Calculated properties

## Li2In5As3Te4 (Cmc2_1)
r2SCAN+rVV10 results
density: 5.15 g/cm³
energy above competing phases: 13 meV/atom
cohesive energy: 3.12 eV/atom